First-principles data

We ran DFT-HSE06 on an O vacancy near the interface of SiO2 on Si3N4 (model 2) (2-coordinated site (all Si) in amorphous SiO2, 0.6 Å away from interface 1) (remark: one site in one model; shallow levels aren't counted) and found that its stable charge state at the a-Si3N4 VBM is 2 e and its most stable charge state when E_F lies at the CBM of a-Si3N4 is -1 e.